Calculated properties

With r²SCAN molecular dynamics, we obtain for the recoil ejection of Ni from the surface of clean NiAl(110) (single MD trajectory, 6.227 eV outward normal recoil of Ni (4 Ni-Ni, 6 Ni-Al surface bonds, depth 0.17 Å below the top atom), cell area 0.92 nm², 0 K) a restoring force on Ni at 129.4 fs of 0.68 eV/Å and a restoring force on Ni at 180.05 fs of 0.35 eV/Å.